{"compound": "YSc2N3", "space_group": "C2/m", "system": "+0.5% biaxial strain in the (001) plane", "method": "PBE0", "calculated smallest direct gap [eV]": 2.407}